Simulation summary

compound, system, method, remark, median energy of its other sites above the most stable [eV]
excess oxygen atom in a-Ti38B25N37, averaged over structural models, r2SCAN on a learned potential's geometries, "a learned potential made the glass; too high, as those sites weren't relaxed in DFT", 3.08
excess argon atom in a-WSi2, averaged over structural models, r2SCAN on a learned potential's geometries, "a learned potential made the glass; too high, as those sites weren't relaxed in DFT", 3.64